[r²SCAN+rVV10] clean RuAl(110), surface Al atom (bonded to 6 Ru and 4 Al, and to Ru of the adsorbate; 0.3 Å below the adsorbate-free surface's top heavy atom) beside intact adsorbed (benzene)(1,3-cyclohexadiene)ruthenium, at a coverage of 1.00/nm² (remark: partly dissociated, with a bond stretched by over 18%; at best metastable, as a reacted form is lower): distance from Al to its nearest bonded Ru neighbour = 2.39 angstrom, largest bond length d(Al–Ru) = 2.67 angstrom, min. Al-Al bond distance = 2.69 angstrom, largest bond length d(Al–Al) = 2.95 angstrom, aluminum–ruthenium bond distance to the adsorbate = 2.36 angstrom